First-principles data

AlN(10-10), with one F on each top Al and one H on each top N, after adsorbing 2.2 HF per nm² (cell area 0.93 nm²) was studied in r2SCAN+rVV10 (remark: a rebuilt layer, which a real surface needn't reach), where its mean Bader charge of lifted surface Al bonded to 1 F from the added atoms, before modification equals 2.53 e and its mean Bader charge after the modification, lifted surface Al bonded to 1 F of the added atoms equals 2.59 e. Within r2SCAN+rVV10, Mo(110) with 14.3 Cl atoms per nm² coadsorbed with a pre-existing (2×1) half monolayer of O in three-fold hollow sites (cell area 1.12 nm²) (remark: a rebuilt layer, which a real surface needn't reach) is found to have a mean Bader charge of lifted surface Mo bonded to 3 Cl from the added atoms, before modification of 0.62 e, a mean Bader charge after the modification, lifted surface Mo bonded to 3 Cl of the added atoms of 1.84 e, a mean intact Mo–O back-bond length prior to modification for a raised surface Mo atom that binds 3 added Cl of 2.038 Å and an average length of the remaining back bonds to O on the modified surface, for lifted surface Mo binding 3 added Cl of 1.780 Å. Within r2SCAN+rVV10, wurtzite ZnO(10-10) (initially clean) at a coverage of 3.0 HBr/nm² (cell area 1.34 nm²) is found to have a q_O from Bader analysis before modification, averaged over surface O that will bond to 1 added H of -1.24 e, a mean Bader charge of surface O bonded to 1 added H, after modification of -1.25 e, a mean O–Zn back-bond length before modification, for back bonds that stay intact, surface O bonded to 1 of the added H of 1.885 Å and a mean d(O–Zn) of intact back bonds, post-modification, surface O with 1 added H of 2.042 Å. Within r2SCAN+rVV10, amorphous HfO2 with 6.7 OH per nm², after adsorbing 5.0 HCl per nm² (1.20 nm² cell) (remark: a rebuilt layer, which a real surface needn't reach; one patch of a glass that a learned potential made) is found to have a q_O from Bader analysis before modification, averaged over surface O that will bond to 1 added H of -1.31 e, a mean Bader charge of surface O bonded to 1 added H, after modification of -1.28 e, a mean O–Hf back-bond length before modification, for back bonds that stay intact, surface O bonded to 1 of the added H of 2.162 Å and a mean d(O–Hf) of intact back bonds, post-modification, surface O with 1 added H of 2.273 Å. the HF/α-MoO3(010) adsorption system (7.0 molecules nm⁻², initially clean surface) (cell area 1.29 nm²) was studied in r2SCAN+rVV10 (remark: a rebuilt layer, which a real surface needn't reach; the slab may be too thin), where its mean Bader charge of lifted surface O bonded to 2 H from the added atoms, before modification equals -0.70 e and its mean Bader charge after the modification, lifted surface O bonded to 2 H of the added atoms equals -1.21 e. initially bare Ir(111), after adsorbing 15.7 Br per nm² (0.76 nm² cell) was studied in r2SCAN+rVV10 (remark: a rebuilt layer, which a real surface needn't reach), where its mean Bader charge of lifted surface Ir bonded to 6 Br from the added atoms, before modification equals -0.07 e and its mean Bader charge after the modification, lifted surface Ir bonded to 6 Br of the added atoms equals 0.70 e. Within r2SCAN+rVV10, the clean Al(110) surface after uptake of 13.3 Br atoms/nm² (cell area 0.90 nm²) (remark: a rebuilt layer, which a real surface needn't reach) is found to have a q_Al from Bader analysis before modification, averaged over surface Al that will bond to 1 added Br of -0.07 e, a mean Bader charge of surface Al bonded to 1 added Br, after modification of 0.33 e, a dbb(Al–Al), mean over intact back bonds, before modification, surface Al bonded to 1 added Br of 2.785 Å and a dbb(Al–Al), mean over intact back bonds, after modification, surface Al bonded to 1 added Br of 2.765 Å. Within r2SCAN+rVV10, ML-MoS2 with a substitutional Cl density of 2.9 nm⁻² on S sites (cell area 1.40 nm²) is found to have a q_Mo from Bader analysis before modification, averaged over surface Mo that will bond to 1 added Cl of 1.33 e, a mean Bader charge of surface Mo bonded to 1 added Cl, after modification of 1.30 e, a mean Mo–S back-bond length before modification, for back bonds that stay intact, surface Mo bonded to 1 of the added Cl of 2.403 Å and a mean d(Mo–S) of intact back bonds, post-modification, surface Mo with 1 added Cl of 2.409 Å. the clean Cu(111) surface after uptake of 4.6 N atoms/nm² (cell area 0.66 nm²) was studied in r2SCAN+rVV10 (remark: a rebuilt layer, which a real surface needn't reach), where its q_Cu from Bader analysis before modification, averaged over surface Cu that will bond to 1 added N equals -0.03 e, its mean Bader charge of surface Cu bonded to 1 added N, after modification equals 0.24 e, its dbb(Cu–Cu), mean over intact back bonds, before modification, surface Cu bonded to 1 added N equals 2.512 Å and its dbb(Cu–Cu), mean over intact back bonds, after modification, surface Cu bonded to 1 added N equals 2.527 Å. bixbyite-type In2O3(111) prehydroxylated with 3.4 OH/nm² in bridge sites, after uptake of 0.6 HCl/nm² (cell area 1.78 nm²) was studied in r2SCAN+rVV10 (remark: a rebuilt layer, which a real surface needn't reach), where its q_In from Bader analysis before modification, averaged over surface In that will bond to 1 added Cl equals 1.97 e, its mean Bader charge of surface In bonded to 1 added Cl, after modification equals 1.93 e, its mean In–O back-bond length before modification, for back bonds that stay intact, surface In bonded to 1 of the added Cl equals 2.204 Å and its mean d(In–O) of intact back bonds, post-modification, surface In with 1 added Cl equals 2.188 Å. an initially uncovered monoclinic-phase ZrO2 (-111) facet following adsorption of 5.3 HBr per square nanometre (cell area 1.33 nm²) was studied in r2SCAN+rVV10 (remark: a rebuilt layer, which a real surface needn't reach), where its q_O from Bader analysis before modification, averaged over surface O that will bond to 1 added H equals -1.30 e, its mean Bader charge of surface O bonded to 1 added H, after modification equals -1.33 e, its mean O–Zr back-bond length before modification, for back bonds that stay intact, surface O bonded to 1 of the added H equals 2.134 Å and its mean d(O–Zr) of intact back bonds, post-modification, surface O with 1 added H equals 2.229 Å. the clean W(110) surface after uptake of 28.3 O atoms/nm² (cell area 0.85 nm²) was studied in r2SCAN+rVV10 (remark: a rebuilt layer, which a real surface needn't reach), where its mean Bader charge of lifted surface W bonded to 5 O from the added atoms, before modification equals -0.07 e and its mean Bader charge after the modification, lifted surface W bonded to 5 O of the added atoms equals 3.02 e. Within r2SCAN+rVV10, Si(100)-(2×1) surface with every dimer terminated by one H per atom, loaded with 2.5 HF/nm² (cell area 1.18 nm²) (remark: a rebuilt layer, which a real surface needn't reach) is found to have a q_Si from Bader analysis before modification, averaged over surface Si that will bond to 1 added H of 0.68 e, a mean Bader charge of surface Si bonded to 1 added H, after modification of 1.38 e, a dbb(Si–Si), mean over intact back bonds, before modification, surface Si bonded to 1 added H of 2.356 Å and a dbb(Si–Si), mean over intact back bonds, after modification, surface Si bonded to 1 added H of 2.342 Å. TiN(100), initially unterminated, after 1.4 N/nm² were exchanged for 2 O each (cell area 0.71 nm²) was studied in r2SCAN+rVV10 (remark: a rebuilt layer, which a real surface needn't reach), where its q_Ti from Bader analysis before modification, averaged over surface Ti that will bond to 1 added O equals 1.83 e, its mean Bader charge of surface Ti bonded to 1 added O, after modification equals 1.85 e, its mean Ti–N back-bond length before modification, for back bonds that stay intact, surface Ti bonded to 1 of the added O equals 2.093 Å and its mean d(Ti–N) of intact back bonds, post-modification, surface Ti with 1 added O equals 2.067 Å. Within r2SCAN+rVV10, initially clean NiAl(110) after adsorption of 1.1 Br atoms per nm² (cell area 0.92 nm²) is found to have a q_Al from Bader analysis before modification, averaged over surface Al that will bond to 1 added Br of 1.51 e, a mean Bader charge of surface Al bonded to 1 added Br, after modification of 1.75 e, a mean Al–Ni back-bond length before modification, for back bonds that stay intact, surface Al bonded to 1 of the added Br of 2.508 Å and a mean d(Al–Ni) of intact back bonds, post-modification, surface Al with 1 added Br of 2.507 Å. GaN(0001) with every outermost Ga singly capped (OH:H2O = 3:1), after adsorptive uptake of 1.0 HCl nm⁻² (cell area 1.05 nm²) was studied in r2SCAN+rVV10 (remark: the polar slab has an unscreened field; the starting surface has a lower form), where its mean Bader charge of lifted surface O bonded to 1 H from the added atoms, before modification equals -1.25 e and its mean Bader charge after the modification, lifted surface O bonded to 1 H of the added atoms equals -1.23 e. Within r2SCAN+rVV10, Si0.5Ge0.5(100)-(2×1), with one Cl on each dimer atom, after replacing 3.3 Cl per nm² by F (cell area 1.23 nm²) (remark: one random arrangement of the alloy) is found to have a q_Si from Bader analysis before modification, averaged over surface Si that will bond to 1 added F of 0.94 e, a mean Bader charge of surface Si bonded to 1 added F, after modification of 1.09 e, an average length of intact back bonds to Ge and Si before modification, for surface Si that bonds to 1 added F of 2.402 Å and a ⟨d⟩ after modification (intact back bonds to Ge and Si, surface Si with 1 added F) of 2.402 Å. Within r2SCAN+rVV10, 4H-SiC(0001), with one H on each top Si atom, after adsorbing 6.1 H per nm² (0.98 nm² cell) (remark: a rebuilt layer, which a real surface needn't reach; on the hexagonally stacked one of this polytype's two terraces) is found to have a q_Si from Bader analysis before modification, averaged over surface Si that will bond to 1 added H of 2.88 e, a mean Si–C back-bond length before modification, for back bonds that stay intact, surface Si bonded to 1 of the added H of 1.885 Å and a mean d(Si–C) of intact back bonds, post-modification, surface Si with 1 added H of 1.868 Å. a rearranged configuration of F-bearing a-SiO2 after HF adsorption at 1.4 molecules/nm² (cell area 1.45 nm²) was studied in r2SCAN+rVV10 (remark: a rebuilt layer, which a real surface needn't reach; one patch of a glass that a learned potential made), where its q_Si from Bader analysis before modification, averaged over surface Si that will bond to 1 added F equals 3.37 e, its mean Bader charge of surface Si bonded to 1 added F, after modification equals 3.38 e, its mean Si–O back-bond length before modification, for back bonds that stay intact, surface Si bonded to 1 of the added F equals 1.616 Å and its mean d(Si–O) of intact back bonds, post-modification, surface Si with 1 added F equals 1.603 Å. Within r2SCAN+rVV10, the initially bare anatase TiO2(101) surface at an adsorbed HBr coverage of 7.8 nm⁻² (cell area 1.16 nm²) (remark: a rebuilt layer, which a real surface needn't reach) is found to have a mean Bader charge of lifted surface O bonded to 2 H from the added atoms, before modification of -1.04 e and a mean Bader charge after the modification, lifted surface O bonded to 2 H of the added atoms of -1.20 e. Within r2SCAN+rVV10, a rearranged configuration of F-bearing a-Al2O3 after HF adsorption at 7.2 molecules/nm² (cell area 1.11 nm²) (remark: a rebuilt layer, which a real surface needn't reach; one patch of a glass that a learned potential made) is found to have a q_O from Bader analysis before modification, averaged over surface O that will bond to 1 added H of -1.72 e, a mean Bader charge of surface O bonded to 1 added H, after modification of -1.52 e, a mean O–Al back-bond length before modification, for back bonds that stay intact, surface O bonded to 1 of the added H of 1.781 Å and a mean d(O–Al) of intact back bonds, post-modification, surface O with 1 added H of 1.803 Å. initially bare InP(110), after adsorbing 12.2 H per nm² (1.47 nm² cell) was studied in r2SCAN+rVV10 (remark: a rebuilt layer, which a real surface needn't reach), where its mean Bader charge of lifted surface P bonded to 3 H from the added atoms, before modification equals -0.82 e, its mean Bader charge after the modification, lifted surface P bonded to 3 H of the added atoms equals 1.62 e, its mean intact P–In back-bond length prior to modification for a raised surface P atom that binds 3 added H equals 2.509 Å and its average length of the remaining back bonds to In on the modified surface, for lifted surface P binding 3 added H equals 2.712 Å. Within r2SCAN+rVV10, a rearranged form of bare β-Ga2O3(010), after replacing 7.3 O per nm² by 2 Cl each (1.37 nm² cell) (remark: a rebuilt layer, which a real surface needn't reach) is found to have a q_Ga from Bader analysis before modification, averaged over surface Ga that will bond to 1 added Cl of 1.97 e, a mean Bader charge of surface Ga bonded to 1 added Cl, after modification of 1.94 e, a mean Ga–O back-bond length before modification, for back bonds that stay intact, surface Ga bonded to 1 of the added Cl of 1.951 Å and a mean d(Ga–O) of intact back bonds, post-modification, surface Ga with 1 added Cl of 1.910 Å. Within r2SCAN+rVV10, hydroxylated rutile SnO2(110), with 4.7 terminal OH and 4.7 bridging OH per nm², after adsorbing 4.7 HCl per nm² (cell area 1.29 nm²) (remark: sensitive to the slab's thickness) is found to have a q_Sn from Bader analysis before modification, averaged over surface Sn that will bond to 1 added Cl of 2.60 e, a mean Bader charge of surface Sn bonded to 1 added Cl, after modification of 2.54 e, a mean Sn–O back-bond length before modification, for back bonds that stay intact, surface Sn bonded to 1 of the added Cl of 2.078 Å and a mean d(Sn–O) of intact back bonds, post-modification, surface Sn with 1 added Cl of 2.073 Å.